Computed values

RPBE run on Ni diffusion along the Σ5 (001) twist grain boundary in fcc Cu (remark: the same calculation in r2SCAN missed its lab check; may depend on the cell's width) finished: E_seg relative to the most stable bulk Cu site (negative = bound) = 0.01 eV